Simulation summary

* InAl3N2As2 (P3m1), (11-20) surface, 5.5 Å film: r²SCAN E_vac − E_CBM 4.42 eV
* FrRbCu2Te2 (Cm), (010) surface, 8.7 Å film: r²SCAN E_vac − E_CBM 2.09 eV
* VSe2, sheet: PBEsol+SOC E_vac − E_CBM 5.46 eV
* Cs2NaMnH6(11-20) surface (P-3m1, #164), 12.4 Å thick film: r²SCAN E_vac − E_CBM 1.33 eV
* Cs3Cl2Br (P-3m1), (10-10) surface, 12.8 Å film: LDA E_vac − E_CBM 2.06 eV
* CsRbPdSe2(100) surface (Imm2, #44), 11.5 Å thick film: rev-vdW-DF2 E_vac − E_CBM 2.65 eV
* Rb4BeP2, (11-20) thin film, thickness ≈ 9 Å, indices referred to the ordered cell, Sn substituted for the outermost Be: vdW-DF3-opt1 E_vac − E_CBM 2.75 eV
* ScSCl (Pmmn, #59), ultrathin sheet, 2-layer slab: LDA E_vac − E_CBM 4.96 eV
* ordered In0.8Ga0.2As(100) surface (I-4, #82), 9.5 Å thick film: LDA E_vac − E_CBM 3.99 eV
* TiVO4, (010) thin film, approximately 8 Å in thickness, {100}-oriented with respect to the parent tetragonal axes: r²SCAN (remark: doubtful) E_vac − E_CBM 4.46 eV
* Na2AgPO4 (I-42m), (100) surface, 4.8 Å film: HSE06 E_vac − E_CBM 1.89 eV
* K2CuNbSe4(010) surface (Fddd, #70), 6.7 Å thick film: HISS E_vac − E_CBM 2.56 eV
* Mo2S2SeTe (C2/m, #12), ultrathin sheet, 3-layer slab: LDA (remark: doubtful) E_vac − E_CBM 3.97 eV
* zircon-type YbVO4(100) surface, 10.5 Å thick film: r²SCAN (remark: doubtful) E_vac − E_CBM 7.04 eV
* LaZrTe3(110) surface (C2/m, #12), 7.8 Å thick film: HSE12s E_vac − E_CBM 4.38 eV
* Hf2WTiO8(100) surface (Cmm2, #35), 10.0 Å thick film: HISS (remark: doubtful) E_vac − E_CBM 3.83 eV
* Li2EuGeS4(100) surface (I-42m, #121), 9.7 Å thick film: HSE06 E_vac − E_CBM 3.97 eV
* Ag2HfCl6 (P-31m, #162), ultrathin sheet, 2-layer slab: mTASK E_vac − E_CBM 3.20 eV
* PbS2, (010) thin film, roughly 10 angstroms thick: r²SCAN E_vac − E_CBM 3.36 eV
* Ba2GeO4(001) surface (I4/mmm, #139), 12.9 Å thick film: MS-PBEl E_vac − E_CBM 0.67 eV
* Sr4Zn (I4/m), (101) surface, 3.7 Å film: WC E_vac − E_CBM 1.00 eV
* LiYS2(100) surface (I41/amd, #141), 10.8 Å thick film: r²SCAN E_vac − E_CBM 3.09 eV
* CdSe(101) surface (P42/mnm, #136), 11.2 Å thick film: MGGAC E_vac − E_CBM 4.05 eV; vs measured: CdSe (wurtzite, P63mc): electron affinity 4.95 eV (300 K)
* NaMg2AlSe4 (I-42m), (100) surface, 12.6 Å film: PBEsol E_vac − E_CBM 4.15 eV
* Y2PdAs2 (P63mc), (11-20) surface, 6.4 Å film: HSE06 (remark: doubtful: this k-mesh is coarse for a metal) E_vac − E_CBM 3.71 eV
* WMoS3Se (P2/m), sheet, 2 layers: LAK E_vac − E_CBM 4.29 eV
* RbMgAgTe2(100) surface (I-4m2, #119), 11.2 Å thick film: r²SCAN E_vac − E_CBM 2.76 eV
* Sr2SeBr2 (R-3m), sheet, 3 layers: HSE12 E_vac − E_CBM 2.83 eV
* CdHg2Zn2Se5(100) surface (Imm2, #44), 6.2 Å thick film: r²SCAN E_vac − E_CBM 4.26 eV
* Cs2AuCuSe2(010) surface (C2/m, #12), 8.1 Å thick film: r²SCAN E_vac − E_CBM 2.37 eV
* In4GaP4As(010) surface (Imm2, #44), 6.2 Å thick film: r²SCAN E_vac − E_CBM 4.73 eV
* MgCdSSe(100) surface (Pmn21, #31), 10.4 Å thick film: HSE06 E_vac − E_CBM 3.53 eV